Computed values

r2SCAN meta-GGA run on tetragonal Ga2Au5PdSr2 (space group #99) (remark: doubtful: the cell and its end members may not have kept one structure) finished: energy of mixing from SrAu3Ga and SrPd3Ga in the P4/nmm structure = 1.493 meV/atom